Relaxed structures from a DFT study of interstitial H in amorphous Al-Sn-Zn oxide (Al:Sn:Zn = 1:2:4)

They can include metastable forms and reference structures, such as a clean host or a free molecule. Learned potentials proposed many of the starting structures, and made any amorphous part.

A periodic cell (Al10HO95Sn20Zn40, charge +1), relaxed in r2SCAN:
166
Lattice="12.6336 0 0 0 12.6336 0 0 0 12.6336" pbc="T T T"
O 2.61 11.071 0.306
O 12.32 12.165 0.287
O 4.668 6.555 0.499
O 5.531 9.779 0.469
Zn 8.158 0.843 0.563
O 10.352 6.841 0.645
O 4.814 0.208 0.708
O 2.021 1.472 0.67
O 4.742 3.656 0.682
O 0.911 7.747 0.777
O 11.955 2.579 0.907
Zn 1.837 9.306 0.908
O 1.131 4.563 1.042
O 7.706 5.381 0.983
Sn 6.729 3.522 1.218
Sn 9.922 8.743 1.196
H 10.948 11.296 1.253
Zn 4.118 1.847 1.524
Zn 4.879 8.125 1.512
Sn 4.35 11.028 1.546
Sn 1.411 12.295 1.47
Zn 10.278 3.235 1.556
O 8.445 2.616 1.714
Zn 4.243 5.207 1.836
Zn 1.301 6.238 1.811
O 10.531 10.682 1.91
O 7.905 12.127 1.888
Sn 1.022 2.782 1.987
O 3.387 9.281 2.213
O 0.767 10.516 2.234
O 8.383 8.359 2.36
Zn 7.398 6.565 2.606
O 5.921 2.083 2.664
O 2.931 2.763 2.704
O 0.524 0.86 2.806
O 6.023 4.719 2.836
O 3.068 12.088 2.78
O 10.209 0.831 2.865
O 11.195 8.474 2.933
Zn 6.489 0.261 3.007
O 5.852 7.664 3.113
Al 12.001 10.071 3.199
O 5.637 11.07 3.165
Sn 9.198 11.766 3.346
O 10.396 3.676 3.552
O 3.437 5.496 3.593
O 1.189 6.806 3.616
Al 11.711 0.547 3.706
Zn 8.927 2.213 3.736
Zn 6.63 9.381 3.725
O 0.693 3.673 3.778
Zn 2.242 9.807 3.772
Al 5.955 3.335 3.96
Zn 9.296 8.369 4.128
O 11.315 11.478 4.174
Zn 9.552 5.231 4.345
O 8.455 10.212 4.406
Zn 4.251 11.976 4.384
O 8.097 0.452 4.516
Sn 2.751 3.568 4.487
Zn 5.166 6.36 4.458
O 8.353 6.646 4.467
O 7.604 3.433 4.594
O 0.419 9.456 4.573
Al 11.835 3.582 4.737
Sn 12.293 7.439 4.679
Al 2.395 6.442 4.94
O 11.771 1.683 4.991
O 4.661 3.245 5.095
O 5.402 0.595 5.194
O 11.386 5.462 5.195
O 3.503 10.428 5.238
O 3.767 7.454 5.431
O 10.689 8.219 5.487
O 2.241 2.005 5.729
O 6.283 8.661 5.702
O 2.359 4.925 5.827
Al 7.001 0.485 5.927
O 6.229 5.581 5.949
Zn 12.099 10.762 6.019
O 1.103 7.165 6.091
Zn 4.161 1.658 6.313
Sn 4.423 9.037 6.437
O 0.817 12.094 6.359
O 9.697 3.405 6.498
O 12.401 3.478 6.498
Sn 7.613 3.997 6.538
Zn 8.273 10.413 6.467
Sn 0.412 1.426 6.574
Sn 7.384 7.11 6.619
O 7.423 1.926 6.848
Zn 2.419 11.205 6.843
O 10.306 10.635 6.949
O 7.052 11.75 6.995
O 8.69 5.626 7.122
Sn 10.949 4.848 7.292
O 8.552 8.627 7.251
Zn 1.647 4.163 7.377
Sn 10.555 8.61 7.445
Al 1.334 8.186 7.461
O 2.674 9.322 7.457
O 12.564 9.278 7.477
Zn 9.758 1.835 7.6
O 3.729 12.415 7.61
O 11.381 0.813 7.811
O 11.069 6.724 7.915
O 4.445 2.317 8.15
O 5.315 9.656 8.174
O 6.575 4.016 8.329
O 1.339 1.938 8.352
Zn 5.555 11.638 8.374
O 0.224 4.878 8.517
Zn 4.633 4.297 8.579
O 6.576 7.112 8.561
Zn 10.586 11.646 8.578
Zn 6.686 2.074 8.666
O 2.889 4.876 8.728
Sn 3.226 1.04 9.12
O 1.382 7.54 9.086
O 10.464 4.272 9.248
O 8.755 1.781 9.272
Al 5.914 8.528 9.41
Zn 0.077 9.567 9.425
Zn 12.62 0.607 9.55
Zn 12.561 3.233 9.478
O 10.795 8.808 9.454
O 6.4 0.457 9.592
Zn 7.091 5.496 9.573
Zn 10.799 6.353 9.792
O 12.091 11.413 9.817
O 9.246 11.102 9.887
Sn 1.466 5.649 9.952
Zn 8.305 0.064 10.343
O 4.184 11.984 10.285
Zn 2.661 8.353 10.399
O 1.758 0.502 10.46
O 11.553 2.007 10.546
O 4.602 8.014 10.477
O 7.081 9.328 10.493
Sn 9.639 2.969 10.632
O 5.272 5.2 10.556
Sn 9.235 9.227 10.64
O 9.131 7.103 10.703
O 4.038 2.003 10.889
O 1.189 3.77 10.935
O 8.147 4.453 10.882
O 1.401 9.762 10.869
O 12.294 6.054 11.021
Zn 2.503 11.357 10.995
O 2.631 6.494 11.293
Sn 5.469 0.491 11.433
Zn 5.151 3.523 11.403
Al 4.38 6.492 11.405
Zn 2.104 2.207 11.542
Zn 12.191 10.752 11.651
O 9.455 1.26 11.864
O 7.06 11.92 11.866
O 11.076 9.213 12.125
Al 6.922 10.173 12.108
O 6.613 2.153 12.172
Sn 9.053 5.732 12.203
Zn 11.393 1.111 12.34
O 10.359 4.168 12.274
Zn 12.409 4.355 12.259
Zn 12.107 7.492 12.255
O 8.538 9.549 12.527

A periodic cell (Al10HO95Sn20Zn40, charge +1), relaxed in HSE06:
166
Lattice="12.6336 0 0 0 12.6336 0 0 0 12.6336" pbc="T T T"
O 2.593 11.08 0.319
O 12.316 12.173 0.283
O 4.674 6.561 0.468
O 5.521 9.797 0.451
Zn 8.168 0.877 0.562
O 4.793 0.205 0.713
O 2 1.468 0.691
O 4.768 3.661 0.698
O 10.319 6.86 0.654
O 0.9 7.74 0.765
O 11.947 2.579 0.923
Zn 1.827 9.299 0.926
O 7.71 5.376 0.981
O 1.111 4.546 1.061
Sn 6.741 3.525 1.244
Sn 9.908 8.761 1.194
H 10.948 11.302 1.263
Zn 4.132 1.864 1.536
Zn 4.888 8.135 1.482
Sn 4.335 11.028 1.537
Sn 1.395 12.294 1.471
Zn 10.284 3.258 1.579
O 8.451 2.633 1.729
Zn 4.276 5.228 1.827
Zn 1.268 6.234 1.804
O 10.519 10.695 1.91
O 7.935 12.15 1.884
Sn 1.009 2.773 1.999
O 3.391 9.284 2.194
O 0.745 10.52 2.223
O 8.377 8.394 2.359
Zn 7.42 6.583 2.601
O 5.924 2.083 2.672
O 2.912 2.745 2.713
O 0.514 0.852 2.806
O 6.036 4.709 2.841
O 3.037 12.029 2.799
O 10.209 0.839 2.911
O 11.179 8.488 2.926
Zn 6.507 0.259 2.994
O 5.854 7.663 3.085
O 5.634 11.077 3.138
Al 11.992 10.072 3.2
Sn 9.201 11.78 3.348
O 10.401 3.684 3.577
O 3.435 5.501 3.566
O 1.167 6.795 3.612
Al 11.716 0.546 3.727
Zn 6.643 9.378 3.7
Zn 8.929 2.225 3.758
O 0.691 3.659 3.787
Zn 2.25 9.885 3.75
Al 5.949 3.333 3.967
Zn 9.316 8.383 4.123
O 11.313 11.477 4.175
Zn 9.577 5.252 4.394
Zn 5.169 6.373 4.449
O 8.366 6.664 4.447
O 8.469 10.229 4.396
Zn 4.272 11.963 4.382
O 8.074 0.446 4.51
Sn 2.744 3.561 4.48
O 7.589 3.425 4.61
O 0.424 9.458 4.558
Sn 12.314 7.454 4.692
Al 11.84 3.582 4.757
Al 2.408 6.452 4.898
O 11.793 1.683 5.01
O 4.644 3.246 5.085
O 5.381 0.595 5.223
O 11.401 5.459 5.223
O 3.518 10.427 5.252
O 3.766 7.458 5.416
O 10.713 8.215 5.486
O 2.233 2.019 5.738
O 6.27 8.639 5.691
O 2.375 4.942 5.785
Al 6.989 0.49 5.926
O 6.241 5.583 5.933
Zn 12.103 10.761 6.021
O 1.12 7.163 6.081
Zn 4.148 1.677 6.33
Sn 4.423 9.026 6.428
O 0.826 12.094 6.357
O 9.692 3.394 6.509
O 12.402 3.479 6.522
Sn 7.602 3.99 6.538
Zn 8.289 10.417 6.456
Sn 0.426 1.421 6.583
Sn 7.385 7.104 6.598
O 7.407 1.929 6.844
Zn 2.429 11.201 6.851
O 10.315 10.615 6.958
O 7.063 11.754 6.989
O 8.694 5.615 7.054
O 8.564 8.611 7.197
Zn 1.578 4.316 7.327
Sn 10.921 4.839 7.302
Sn 10.556 8.596 7.44
Al 1.34 8.18 7.454
O 2.684 9.305 7.453
O 12.564 9.259 7.472
Zn 9.782 1.832 7.616
O 3.728 12.399 7.648
O 11.387 0.793 7.804
O 11.046 6.714 7.911
O 4.412 2.311 8.177
O 5.321 9.639 8.155
O 6.561 4.014 8.31
O 1.322 1.857 8.373
Zn 5.569 11.633 8.365
O 6.61 7.107 8.547
Zn 4.59 4.279 8.592
O 0.181 4.87 8.557
Zn 10.588 11.618 8.591
Zn 6.713 2.072 8.67
O 2.846 4.903 8.706
Sn 3.241 1.013 9.15
O 1.37 7.527 9.073
O 10.395 4.306 9.235
O 8.766 1.793 9.279
Al 5.93 8.516 9.39
O 10.771 8.816 9.44
Zn 0.078 9.546 9.424
Zn 12.632 0.579 9.544
Zn 0.038 3.173 9.456
O 6.397 0.467 9.609
Zn 7.076 5.473 9.568
Zn 10.792 6.322 9.791
O 12.098 11.395 9.819
O 9.249 11.1 9.915
Sn 1.451 5.65 9.963
O 4.192 11.991 10.311
Zn 8.309 0.071 10.356
O 4.616 7.995 10.446
Zn 2.671 8.343 10.362
O 1.775 0.502 10.482
O 11.563 2.032 10.528
O 5.248 5.174 10.536
O 7.088 9.322 10.479
Sn 9.656 2.986 10.624
Sn 9.236 9.222 10.648
O 9.146 7.105 10.727
O 4.054 1.993 10.906
O 1.219 3.771 10.944
O 8.148 4.453 10.894
O 1.418 9.754 10.853
O 12.296 6.054 11.028
Zn 2.507 11.353 11.012
O 2.636 6.498 11.271
Sn 5.473 0.488 11.448
Zn 5.167 3.514 11.428
Al 4.381 6.485 11.38
Zn 2.126 2.198 11.564
Zn 12.178 10.756 11.653
O 9.462 1.289 11.855
O 7.05 11.916 11.865
O 11.055 9.22 12.127
Al 6.916 10.172 12.09
O 6.612 2.14 12.212
Sn 9.05 5.731 12.206
Zn 11.399 1.131 12.331
O 10.358 4.18 12.271
Zn 12.416 4.341 12.253
Zn 12.077 7.488 12.269
O 8.524 9.541 12.518

A periodic cell (Al10HO95Sn20Zn40, charge +1), relaxed in r2SCAN:
166
Lattice="12.6336 0 0 0 12.6336 0 0 0 12.6336" pbc="T T T"
O 2.606 11.088 0.273
Al 7.245 10.706 0.416
O 4.765 6.573 0.468
Zn 8.109 0.911 0.561
O 10.355 6.85 0.632
O 4.792 0.19 0.695
O 2.047 1.494 0.695
O 4.695 3.667 0.658
O 0.907 7.732 0.711
O 5.691 9.917 0.666
Zn 1.797 9.316 0.757
O 11.948 2.658 0.942
O 7.717 5.352 0.989
O 1.198 4.552 1.05
Sn 6.69 3.531 1.189
Sn 9.917 8.745 1.208
Sn 1.359 12.283 1.417
Zn 4.088 1.854 1.495
Zn 10.239 3.295 1.549
Zn 4.933 8.163 1.476
Sn 4.273 11.022 1.575
O 8.404 2.587 1.678
O 7.845 11.866 1.74
Zn 4.241 5.251 1.802
Zn 1.312 6.26 1.763
Sn 1.028 2.778 2.01
O 10.431 10.547 2.01
O 3.35 9.248 2.132
O 0.676 10.511 2.1
O 8.37 8.318 2.363
O 5.909 2.037 2.614
Zn 7.398 6.563 2.586
O 0.443 0.84 2.734
O 10.13 0.764 2.813
O 2.92 2.679 2.761
O 6.014 4.674 2.822
O 2.968 12.005 2.822
O 11.247 8.361 2.941
Zn 6.452 0.218 3.024
O 5.831 7.625 3.103
Al 11.913 10.079 3.097
O 5.596 11.076 3.198
Sn 9.222 11.619 3.264
O 10.382 3.645 3.541
O 3.439 5.46 3.564
O 1.202 6.78 3.573
Al 11.648 0.525 3.669
Zn 8.927 2.153 3.69
Zn 2.196 9.878 3.672
O 0.69 3.651 3.804
Zn 6.585 9.336 3.771
Al 5.946 3.28 3.93
Zn 9.316 8.342 4.127
O 11.291 11.475 4.181
Zn 9.595 5.226 4.349
O 8.03 0.335 4.364
Zn 5.167 6.295 4.439
O 8.415 10.149 4.402
Zn 4.223 11.95 4.422
Sn 2.75 3.565 4.496
O 8.366 6.616 4.454
O 0.405 9.507 4.49
O 7.593 3.311 4.57
Sn 12.322 7.507 4.596
Al 11.829 3.534 4.766
Al 2.391 6.44 4.898
O 11.765 1.653 4.963
O 4.663 3.221 5.079
O 5.422 0.58 5.158
O 11.389 5.372 5.243
O 3.484 10.374 5.196
O 3.785 7.389 5.419
O 10.724 8.202 5.49
O 6.272 8.601 5.677
O 2.257 2.015 5.779
O 2.376 4.943 5.817
Al 7.033 0.417 5.859
O 6.272 5.484 5.886
O 1.1 7.193 6.025
Zn 12.088 10.73 5.984
Zn 4.189 1.636 6.266
O 0.831 12.051 6.289
Sn 4.403 8.989 6.395
Zn 8.275 10.33 6.434
O 9.737 3.324 6.492
O 12.456 3.392 6.541
Sn 7.655 3.912 6.498
Sn 7.417 7.033 6.525
Sn 0.432 1.367 6.557
O 7.531 1.812 6.818
Zn 2.42 11.168 6.822
O 7.088 11.697 6.938
O 8.747 5.551 7.04
O 10.291 10.621 6.991
O 8.587 8.543 7.129
Zn 1.596 4.209 7.333
Sn 10.906 4.84 7.28
Al 1.325 8.166 7.432
O 2.667 9.3 7.431
Sn 10.572 8.585 7.457
O 12.565 9.255 7.521
O 3.803 12.338 7.548
Zn 9.731 1.744 7.586
O 11.392 0.786 7.773
O 11.069 6.705 7.94
O 4.577 2.243 8.1
O 5.289 9.598 8.11
O 6.634 3.937 8.284
Zn 5.629 11.538 8.296
O 1.448 1.58 8.424
O 6.593 7.004 8.438
Zn 4.68 4.243 8.526
O 0.22 4.867 8.526
Zn 6.709 1.968 8.617
Zn 10.663 11.572 8.609
O 2.886 4.646 8.744
Sn 3.324 0.995 9.038
O 1.526 7.403 8.978
O 8.736 1.727 9.287
O 10.44 4.273 9.257
Al 6.073 8.493 9.279
Zn 12.603 0.649 9.478
Zn 7.122 5.447 9.517
O 10.756 8.849 9.46
Zn 0.115 9.54 9.527
O 6.394 0.341 9.584
Zn 12.388 3.362 9.578
O 12.234 11.409 9.749
Zn 10.817 6.386 9.815
Sn 1.533 5.606 9.946
O 7.372 9.429 9.926
Zn 2.875 8.291 10.174
O 9.643 11.246 10.348
O 4.054 12.062 10.259
Zn 8.335 0.025 10.369
O 4.806 7.985 10.426
O 11.502 1.993 10.512
O 5.32 5.164 10.5
Sn 9.588 2.967 10.632
O 9.129 7.077 10.71
Sn 9.158 9.224 10.663
O 1.54 0.457 10.809
O 3.985 1.998 10.821
O 1.603 9.585 10.754
O 8.13 4.435 10.89
Zn 2.461 11.244 10.94
O 1.146 3.778 10.956
O 12.338 6.079 11.01
O 2.76 6.465 11.215
Sn 5.44 0.477 11.415
Zn 5.118 3.517 11.37
Al 4.5 6.494 11.366
H 0.876 0.174 11.525
Zn 11.457 11.059 11.537
Zn 2.124 2.269 11.558
O 9.456 1.331 11.919
O 7.127 12.071 11.93
O 6.543 2.18 12.12
O 10.998 9.234 12.097
Sn 9.05 5.737 12.202
Zn 12.09 7.569 12.194
O 10.362 4.186 12.268
Zn 12.421 4.433 12.311
Zn 11.361 1.232 12.393
O 8.464 9.546 12.566
O 12.489 12.326 12.597

A periodic cell (Al10HO95Sn20Zn40, charge +1), relaxed in HSE06:
166
Lattice="12.6336 0 0 0 12.6336 0 0 0 12.6336" pbc="T T T"
O 2.594 11.114 0.279
O 4.746 6.588 0.445
Al 7.24 10.726 0.415
Zn 8.092 0.936 0.557
O 4.772 0.204 0.695
O 2.028 1.508 0.707
O 4.717 3.682 0.674
O 10.334 6.868 0.654
O 0.907 7.739 0.697
O 5.685 9.944 0.653
Zn 1.793 9.327 0.767
O 11.943 2.667 0.955
O 7.711 5.354 0.981
O 1.179 4.547 1.072
Sn 6.695 3.54 1.21
Sn 9.899 8.768 1.198
Zn 4.944 8.181 1.45
Sn 1.344 12.303 1.403
Zn 4.091 1.881 1.506
Zn 10.243 3.308 1.582
Sn 4.266 11.037 1.559
O 8.399 2.603 1.685
Zn 1.297 6.267 1.749
O 7.842 11.882 1.737
Zn 4.268 5.272 1.805
Sn 1.013 2.781 2.025
O 10.411 10.568 1.992
O 3.356 9.268 2.106
O 0.657 10.536 2.063
O 8.379 8.337 2.363
O 5.91 2.052 2.621
Zn 7.418 6.573 2.593
O 0.433 0.84 2.731
O 10.124 0.767 2.821
O 2.9 2.68 2.767
O 6.028 4.678 2.827
O 2.943 11.966 2.832
O 11.264 8.413 2.932
Zn 6.452 0.229 3.036
O 5.832 7.624 3.078
Al 11.9 10.131 3.061
O 5.588 11.082 3.171
Sn 9.215 11.634 3.252
O 10.385 3.627 3.568
O 3.433 5.457 3.559
O 1.198 6.78 3.564
Zn 2.223 9.982 3.642
Al 11.64 0.535 3.669
Zn 8.926 2.163 3.705
O 0.679 3.62 3.826
Zn 6.595 9.33 3.759
Al 5.948 3.293 3.939
Zn 9.341 8.346 4.126
O 11.276 11.486 4.167
O 8.029 0.335 4.364
Zn 9.624 5.225 4.421
Zn 5.168 6.303 4.437
O 8.386 6.623 4.439
O 8.432 10.159 4.383
Zn 4.241 11.927 4.421
Sn 2.738 3.553 4.5
O 0.428 9.586 4.458
O 7.587 3.313 4.585
Sn 12.398 7.645 4.556
Al 11.83 3.494 4.816
Al 2.396 6.428 4.88
O 11.774 1.621 4.99
O 5.421 0.572 5.149
O 4.652 3.229 5.066
O 3.51 10.36 5.211
O 11.372 5.255 5.336
O 3.786 7.367 5.43
O 10.769 8.149 5.48
O 6.265 8.57 5.659
O 2.276 1.993 5.769
O 2.348 4.938 5.798
Al 7.029 0.418 5.853
O 6.287 5.476 5.871
O 1.118 7.227 5.991
Zn 12.08 10.764 5.985
Zn 4.208 1.651 6.26
O 0.862 12.034 6.295
Sn 4.411 8.963 6.388
Zn 8.301 10.33 6.414
Sn 7.647 3.886 6.51
Sn 7.428 7.014 6.497
Sn 0.471 1.337 6.568
O 9.718 3.281 6.565
O 12.486 3.312 6.596
O 7.462 1.82 6.81
Zn 2.454 11.156 6.838
O 7.111 11.696 6.923
O 8.751 5.522 6.976
O 10.309 10.594 6.986
O 8.614 8.52 7.053
Zn 1.561 4.227 7.323
Sn 10.876 4.825 7.301
Al 1.338 8.162 7.422
Sn 10.583 8.562 7.441
O 2.688 9.278 7.435
O 12.57 9.235 7.509
O 3.841 12.319 7.564
Zn 9.806 1.732 7.657
O 11.433 0.731 7.787
O 11.009 6.691 7.955
O 4.572 2.247 8.101
O 5.309 9.574 8.086
O 6.628 3.94 8.281
Zn 5.654 11.523 8.272
O 1.492 1.507 8.431
O 6.631 6.994 8.415
Zn 4.654 4.239 8.534
O 0.184 4.884 8.524
Zn 6.709 1.963 8.617
Zn 10.67 11.52 8.629
O 2.853 4.653 8.729
Sn 3.36 0.98 9.033
O 1.515 7.388 8.959
O 8.735 1.732 9.301
O 10.425 4.268 9.272
Al 6.093 8.473 9.255
O 10.733 8.873 9.436
Zn 12.612 0.63 9.485
Zn 7.107 5.431 9.518
Zn 0.125 9.534 9.513
O 6.375 0.344 9.596
Zn 12.37 3.378 9.585
Zn 10.811 6.373 9.826
O 12.231 11.388 9.776
Sn 1.516 5.606 9.935
O 7.391 9.4 9.903
Zn 2.885 8.28 10.133
O 4.037 12.087 10.284
Zn 8.328 0.033 10.383
O 4.821 7.964 10.392
O 9.624 11.242 10.352
O 11.486 1.997 10.501
O 5.303 5.15 10.489
Sn 9.578 2.974 10.645
O 9.149 7.084 10.747
Sn 9.16 9.222 10.664
O 1.633 9.585 10.716
O 1.507 0.458 10.843
O 3.985 2.001 10.819
O 1.139 3.783 10.948
O 8.141 4.446 10.899
Zn 2.437 11.261 10.95
O 12.338 6.081 11.014
O 2.76 6.462 11.179
Al 4.494 6.491 11.345
Sn 5.429 0.488 11.422
Zn 5.116 3.517 11.393
H 0.846 0.183 11.551
Zn 2.115 2.261 11.55
Zn 11.441 11.062 11.553
O 9.445 1.354 11.921
O 7.109 12.087 11.934
O 6.532 2.18 12.145
O 10.975 9.231 12.094
Sn 9.053 5.738 12.217
Zn 12.068 7.56 12.216
O 10.356 4.195 12.278
Zn 12.424 4.429 12.315
Zn 11.354 1.258 12.393
O 8.454 9.564 12.559
O 12.457 12.337 12.617

A periodic cell (Al10HO95Sn20Zn40, charge -1), relaxed in r2SCAN:
166
Lattice="12.6336 0 0 0 12.6336 0 0 0 12.6336" pbc="T T T"
O 12.446 12.213 0.019
O 8.307 9.088 0.09
O 2.614 11.051 0.245
Zn 8.194 0.644 0.466
O 4.708 6.526 0.517
O 5.497 9.752 0.469
O 2.038 1.451 0.621
O 10.384 6.696 0.631
O 4.792 0.186 0.685
O 4.745 3.619 0.653
O 1.041 7.649 0.674
O 7.656 5.279 0.808
Zn 1.788 9.303 0.812
O 11.97 2.621 0.951
O 1.206 4.537 1
Sn 6.743 3.418 1.14
Sn 9.897 8.562 1.33
Sn 1.35 12.243 1.358
Zn 4.111 1.829 1.462
Zn 10.261 3.233 1.546
Zn 4.827 8.114 1.524
Sn 4.314 11.005 1.52
O 8.454 2.572 1.693
Zn 4.266 5.161 1.826
Zn 1.378 6.205 1.814
O 7.859 12.045 1.859
Sn 1.065 2.754 1.959
O 10.357 10.402 2.076
O 0.678 10.474 2.09
O 3.343 9.256 2.173
Zn 7.247 6.429 2.425
O 5.934 2.062 2.626
O 8.53 7.867 2.558
O 0.51 0.822 2.715
O 2.96 2.723 2.686
O 10.187 0.769 2.8
O 6.098 4.699 2.777
O 2.98 11.972 2.782
O 11.402 8.265 2.869
Zn 6.499 0.225 2.995
O 5.843 7.631 3.121
Al 11.92 10.018 3.084
O 5.595 11.036 3.15
Sn 9.219 11.637 3.253
O 10.39 3.662 3.531
Al 11.696 0.516 3.63
O 3.493 5.454 3.602
O 1.268 6.769 3.61
Zn 8.926 2.144 3.692
O 0.724 3.672 3.728
Zn 2.21 9.89 3.694
Zn 6.535 9.352 3.825
Al 5.991 3.319 3.917
O 11.343 11.467 4.121
Zn 9.198 8.254 4.32
O 8.371 10.124 4.375
Zn 4.24 11.95 4.37
O 8.112 0.38 4.457
Sn 2.776 3.567 4.458
Zn 9.509 5.104 4.518
Zn 5.179 6.353 4.521
O 0.431 9.487 4.495
O 7.619 3.416 4.59
Sn 12.312 7.434 4.584
Al 11.854 3.572 4.668
O 11.803 1.668 4.907
O 8.413 6.573 4.934
O 4.689 3.24 5.046
Al 2.39 6.424 4.984
O 5.417 0.608 5.098
O 11.451 5.484 5.154
O 3.512 10.397 5.231
O 3.769 7.402 5.492
O 10.762 8.289 5.459
O 2.273 1.949 5.629
O 6.241 8.603 5.743
O 2.346 4.885 5.837
Al 7.013 0.475 5.862
Zn 12.13 10.721 5.908
O 6.179 5.528 6.012
O 1.08 7.191 6.07
Zn 4.192 1.643 6.257
O 12.443 3.46 6.405
O 9.703 3.629 6.351
Zn 8.267 10.418 6.422
O 0.808 12.078 6.365
Sn 0.442 1.423 6.508
Sn 4.401 9.015 6.471
Sn 7.56 3.988 6.567
Sn 7.378 7.069 6.711
O 7.441 1.905 6.804
O 10.337 10.637 6.829
Zn 2.406 11.178 6.816
O 6.938 11.688 6.854
O 8.557 8.645 7.243
Sn 11.153 4.86 7.263
Zn 1.779 4.018 7.412
Sn 10.559 8.666 7.419
Al 1.306 8.177 7.475
O 2.648 9.313 7.454
O 12.555 9.28 7.549
O 8.433 5.548 7.587
O 3.725 12.387 7.556
Zn 9.901 2.139 7.698
O 11.457 0.948 7.773
O 10.974 6.725 7.886
O 4.443 2.275 8.087
O 1.428 2.06 8.241
O 5.276 9.662 8.21
Zn 5.538 11.628 8.314
O 6.54 3.877 8.371
O 0.291 4.889 8.448
Zn 10.461 11.857 8.354
Zn 4.688 4.256 8.624
O 6.506 7.151 8.587
H 8.865 11.911 8.577
Zn 6.799 1.971 8.673
O 2.95 4.803 8.758
O 10.624 3.76 8.936
O 1.462 7.433 9.033
Sn 3.234 1.03 9.06
O 8.77 1.747 9.28
Zn 12.579 3.165 9.392
Zn 7.297 5.46 9.384
Al 5.929 8.566 9.449
O 10.719 8.824 9.469
Zn 0.031 9.747 9.494
O 6.445 0.341 9.564
Zn 12.542 0.561 9.589
O 11.819 11.454 9.718
Zn 10.974 6.744 9.789
Sn 1.516 5.608 9.933
Zn 8.415 12.468 10.159
O 1.722 0.502 10.333
Zn 2.72 8.312 10.327
O 4.148 12.006 10.251
O 4.66 8.031 10.546
O 7.141 9.393 10.478
O 11.63 1.974 10.623
Sn 9.708 2.875 10.627
O 5.371 5.198 10.567
O 8.301 4.4 10.739
O 9.153 7.027 10.661
O 1.51 9.727 10.688
O 4.034 1.989 10.847
O 1.177 3.747 10.886
Sn 9.23 9.083 10.862
Zn 2.441 11.358 10.936
O 12.315 6.061 10.974
O 9.453 11.048 11.069
Zn 5.148 3.511 11.35
O 2.71 6.439 11.252
Sn 5.475 0.447 11.393
Al 4.454 6.469 11.407
Zn 2.091 2.171 11.483
Zn 11.303 11.043 11.682
O 9.512 1.277 11.927
O 7.021 11.872 11.896
O 6.599 2.125 12.089
Sn 9.099 5.645 12.133
O 10.426 4.114 12.219
Zn 12.445 4.332 12.241
O 10.981 9.073 12.203
Al 6.946 10.12 12.176
Zn 12.116 7.442 12.33
Zn 11.414 1.147 12.435
